Computed values

The reaction [C2H5O]* + MoCl5 → Cl* + [C2H5O]MoCl4* at a full inhibitor layer of ethanol (bound by EtOH → C2H5O* + ½ H2; 6.7 per nm²), less one molecule per cell, on pristine W(110) (1.48 nm² cell) was studied in rev-vdW-DF2//r2SCAN+rVV10 (remark: not checked against measurements; from a constrained structure, not a true saddle; the reference layer relaxed to a lower form; the top may be a constrained point on the way into the layer), where its ETS − E(separated reactants) equals -0.73 eV.

The reaction O-[C3H9Si]* + HfCl4 → O-HfCl3* + [C3H9Si]Cl at a full inhibitor layer of (dimethylamino)trimethylsilane (bound by SiMe3(NMe2) + H* → SiC3H9* + C2H7N; 2.0 per nm²), less one molecule per cell, on (0001) surface of β-Si3N4 with 6.0 OH and 6.0 NH groups per square nanometre (1.50 nm² cell) was studied in optB88-vdW//r2SCAN+rVV10 (remark: not checked against measurements; the slab has a lower form), where its ETS − E(separated reactants) equals 1.55 eV, its activation energy from the adsorbed state equals 3.45 eV, its reaction energy to the adsorbed products, relative to the separated reactants equals -0.22 eV and its ΔE, separated reactants → separated products equals 0.55 eV.

The reaction [C5H14NSi]* + Ru(EtCp)2 → EtCp* + [C5H14NSi]Ru(EtCp)* (Ru(EtCp)2 = bis(ethylcyclopentadienyl)ruthenium) at a full inhibitor layer of (dimethylamino)trimethylsilane (bound by SiMe3(NMe2) → SiC5H14N* + ½ H2; 1.9 per nm²) on pristine Ru(0001) (1.57 nm² cell) was studied in optB88-vdW//r2SCAN+rVV10 (remark: not checked against measurements; from a constrained structure, not a true saddle), where its ETS − E(separated reactants) equals 4.07 eV and its activation energy from the adsorbed state equals 4.90 eV.

The reaction Ru(PhEt)(Et-chd) → Ru(PhEt)* + Et-chd (Ru(PhEt)(Et-chd) = (1-ethyl-1,4-cyclohexadiene)(ethylbenzene)ruthenium) at a full inhibitor layer of butylphosphonic acid (bound by BuPO3H2 + OH* → PC4H10O3* + H2O; 3.4 per nm²), less one molecule per cell, on a-SiO2 slab with 4.1 surface OH per nm² (1.45 nm² cell) was studied in r2SCAN+rVV10 (remark: not checked against measurements; from a constrained structure, not a true saddle; one patch of a glass that a learned potential made; the constraint may raise the top; the slab has a lower form; the true top may be higher), where its ETS − E(separated reactants) equals 2.29 eV, its activation energy from the adsorbed state equals 3.24 eV and its inhibitor-induced shift in transition-state energy (inhibited minus uninhibited surface, each at its best site) equals 1.99 eV.

The reaction MoO2Cl2 → MoO2Cl* + Cl* at a full inhibitor layer of methanesulfonic acid (bound by MeSO3H → CH3SO3* + ½ H2; 5.9 per nm²) on bare Mo(110) (1.54 nm² cell) was studied in r2SCAN+rVV10 (remark: not checked against measurements; the inhibitors move aside, over an unknown barrier; the top may be a constrained point on the way into the layer), where its ETS − E(separated reactants) equals 0.22 eV.

Within r2SCAN+rVV10, the reaction TiCl4 → TiCl3* + Cl* at a full inhibitor layer of bis(dimethylamino)dimethylsilane (bound by SiMe2(NMe2)2 → SiC4H12N* + C2H6N*; 1.1 per nm²), less one molecule per cell, on clean TiN(100) surface (1.78 nm² cell) (remark: not checked against measurements; its electronic state is in doubt) is found to have an ETS − E(separated reactants) of -3.33 eV, an activation energy from the adsorbed state of 1.18 eV, an inhibitor-induced shift in transition-state energy (inhibited minus uninhibited surface, each at its best site) of -0.20 eV and a reaction energy to the adsorbed products, relative to the separated reactants of -3.60 eV.

The reaction O-H* + Ru(tmm)(CO)3 → O-Ru(CO)3(tmm·H)* (Ru(tmm)(CO)3 = tricarbonyl(trimethylenemethane)ruthenium) at a full inhibitor layer of aniline (bound by aniline + OH* → C6H6N* + H2O; 4.5 per nm²) on a-Al2O3 slab with 7.2 surface OH per nm² (1.11 nm² cell) was studied in ωB97M-V//r2SCAN+rVV10 (remark: not checked against measurements; from a constrained structure, not a true saddle; one patch of a glass that a learned potential made; the slab has a lower form), where its ETS − E(separated reactants) equals 8.15 eV, its activation energy from the adsorbed state equals 8.68 eV and its inhibitor-induced shift in transition-state energy (inhibited minus uninhibited surface, each at its best site) equals 7.50 eV.

The reaction Hf(NO3)4 → Hf(NO3)3* + NO3* on amorphous HfO2 with 6.7 OH per nm² (1.19 nm² cell) was studied in ωB97M-V//r2SCAN+rVV10 (remark: r2SCAN+rVV10 missed its lab check on barriers; a higher saddle may lie on the way; one patch of a glass that a learned potential made), where its ETS − E(separated reactants) equals -2.37 eV.